DFT results

Q: What does PBEsol+D3(BJ) give for a neutral O vacancy (site 3 of 3) in MgSO4 (space group Pmn2_1, no. 31) (24-atom cell, from the pure elements) (remark: doubtful: it includes the strain energy of another functional's geometry)?
A: The formation enthalpy is 3.60 eV.

Q: What does r2SCAN give for Ge substituting for V in CsVCl6 (space group F-43m) (1 in 4)?
A: The cell parameter a is 10.18 angstrom, the average bond length at the dopant site (6 nearest neighbors) is 2.297 angstrom and the relative change in mean atomic volume is -0.052 %.

Task: estimate the r²SCAN+SOC result for ScCuIn (space group P63/mmc).
Answer: average DOS within approximately ±0.4 eV of the Fermi level 0.650 states/eV per atom

Q: What does MACE-MPA-0 (machine-learned potential) give for Nb substituting for Te in Ag2TeSe4 (space group Pbam, no. 55) (1 in 4)?
A: The substitutional energy is -2.10 eV.

Q: What does HSE06 give for the (010) surface of Y6PtZn5 (space group Cmmm, no. 65) (14.9 Å film)?
A: The calculated bandgap energy is 0.00 eV.

Task: estimate the PBEsol result for Ni substituting for Mn in L21 MnCo2Al (1 in 8).
Answer: substitutional energy 0.46 eV

Q: What does HSE06+D3(BJ) give for ScSbS3 (space group P2_1/m, no. 11)?
A: The calculated min. direct gap is 1.688 eV.

Task: estimate the PBEsol result for Y2Co2Zn (space group Immm, no. 71).
Answer: ΔE_f -0.28 eV/atom

Q: What does PBEsol+SOC give for CoPdNi2 (space group P4/mmm, no. 123)?
A: The average DOS within approximately ±0.2 eV of the Fermi level is 1.128 states/eV per atom, the largest on-site spin moment is 1.778 μ_B and the largest orbital moment magnitude on any atom is 0.079 μ_B.

Task: estimate the PBEsol result for the (111) surface of Fe (space group Fm-3m, no. 225) (11.8 Å film) (remark: doubtful).
Answer: nearest-neighbor distance averaged over all atoms 2.403 angstrom, height difference between the highest and lowest nuclei in the film 9.845 angstrom and shortest interatomic contact 2.402 angstrom

Q: What does PBEsol give for the (11-20) surface of MgZn2SSe2 (space group P3m1, no. 156) (6.0 Å film)?
A: The surface energy γ is 0.46 J m-2.

Q: What does HSE06 give for As substituting for P (next to 4 Sc, 4 Ti and 1 Zr) in ScZrTi2P2 (space group I4mm) (1 in 10)?
A: The substitutional energy is 0.44 eV.